Simulation summary

According to HSE06+D3, orthorhombic S (sulfur) [Cmme] (at 1 GPa) has a cell length a of 3.816 angstrom, a unit cell dimension b of 9.668 angstrom, a lattice parameter c of 5.111 angstrom, a ρ$_{calc}$ of 2.259 g cm⁻³, a mean nearest-neighbour distance of 1.859 angstrom and a min. S–1NN distance of 1.859 angstrom. As measured, S (S8 molecular solid, Fddd) at ambient pressure has a density of 2.07 g/cm³ (298 K). According to vdW-DF3-opt2, tetragonal NaAgIn$_2$S$_4$ [I-4] has a hole effective mass (harmonic mean over directions) of 0.477 m_e.